DFT results

When Bi$_{\mathrm{Se}}$ in ordered CdSe$_{0.75}$S$_{0.25}$ [Pmn2$_{1}$] is calculated with r2SCAN+rVV10, against HSE06's band edges, the donor ionisation energy (E$_{C}$ − E$_{D}$) is 1.09 eV, the E$_{A}$ − E$_{V}$ is 1.16 eV, the distance of the deepest charge transition level from the closer band edge is 0.64 eV, the peak emission energy E$_{em}$ of the defect is 0.85 eV and the defect capture barrier E$_{b}$ (classical) is 0.61 eV.
When Pd$_{\mathrm{Al}}$ in ordered In$_{0.25}$Al$_{0.75}$As [P$\bar{4}$3m] is calculated with r2SCAN, against HSE06's band edges, the donor ionisation energy (E$_{C}$ − E$_{D}$) is 1.67 eV, the E$_{A}$ − E$_{V}$ is 0.92 eV and the distance of the deepest charge transition level from the closer band edge is 0.92 eV.
We ran r2SCAN, against HSE06's band edges on Cr$_{\mathrm{Ga}}$ in ordered Ga$_{0.25}$Al$_{0.75}$N [Pm] and found that its donor ionisation energy (E$_{C}$ − E$_{D}$) is 2.16 eV, its E$_{A}$ − E$_{V}$ is 3.92 eV, its distance of the deepest charge transition level from the closer band edge is 2.16 eV, its peak emission energy E$_{em}$ of the defect is 2.04 eV and its defect capture barrier E$_{b}$ (classical) is 1.43 eV.
We ran r2SCAN+rVV10, against HSE06's band edges on V on Sn's site in MgZnSn2As4 [I-4] and found that its donor ionisation energy (E$_{C}$ − E$_{D}$) is 0.93 eV, its E$_{A}$ − E$_{V}$ is 0.40 eV and its distance of the deepest charge transition level from the closer band edge is 0.40 eV.
We ran r2SCAN, against HSE06's band edges on O$_{\mathrm{i}}$ in Ag$_{3}$SbS$_{4}$ [Pmn2$_{1}$] and found that its donor ionisation energy (E$_{C}$ − E$_{D}$) is 0.82 eV and its distance of the deepest charge transition level from the closer band edge is 0.37 eV.
We ran r2SCAN, against HSE06's band edges on Pd$_{\mathrm{Si}}$ in sillenite bismuth silicon oxide and found that its donor ionisation energy (E$_{C}$ − E$_{D}$) is 2.48 eV, its E$_{A}$ − E$_{V}$ is 1.13 eV and its distance of the deepest charge transition level from the closer band edge is 1.67 eV.
When vanadium on the In site in Cu$_{2}$ZnIn$_{2}$S$_{5}$ [Cm] is calculated with r2SCAN, against HSE06's band edges, the donor ionisation energy (E$_{C}$ − E$_{D}$) is 0.86 eV, the distance of the deepest charge transition level from the closer band edge is 0.30 eV, the peak emission energy E$_{em}$ of the defect is 0.74 eV and the defect capture barrier E$_{b}$ (classical) is 1.10 eV.
We ran a hydrogen-like model (on r2SCAN's band mass) on interstitial Al in 10H-SiC [P3m1] (remark: a hydrogen-like estimate) and found that its donor ionisation energy (E$_{C}$ − E$_{D}$) is 0.07 eV.
We ran r2SCAN+rVV10, against HSE06's band edges on interstitial Ag in Ga2Se5 [C2/m] and found that its donor ionisation energy (E$_{C}$ − E$_{D}$) is 0.52 eV, its E$_{A}$ − E$_{V}$ is 1.34 eV and its distance of the deepest charge transition level from the closer band edge is 0.52 eV.
When C on P's site in MgCdGe2P4 [I-4] is calculated with r2SCAN, against HSE06's band edges, the donor ionisation energy (E$_{C}$ − E$_{D}$) is 2.06 eV, the E$_{A}$ − E$_{V}$ is 0.12 eV and the distance of the deepest charge transition level from the closer band edge is 0.12 eV.
We ran r2SCAN, against HSE06's band edges on Sb on S's site in zinc-blende BeS [F-43m] and found that its donor ionisation energy (E$_{C}$ − E$_{D}$) is 2.72 eV, its E$_{A}$ − E$_{V}$ is 2.28 eV and its distance of the deepest charge transition level from the closer band edge is 1.81 eV.
When H$_{\mathrm{i}}$ in ordered CuAlSe$_{1.5}$S$_{0.5}$ [C2] is calculated with r2SCAN, against HSE06's band edges, the donor ionisation energy (E$_{C}$ − E$_{D}$) is 1.48 eV, the distance of the deepest charge transition level from the closer band edge is 0.98 eV, the E$_{A}$ − E$_{V}$ is 0.98 eV and the formation energy of H_i⁺ at the VBM is 1.00 eV.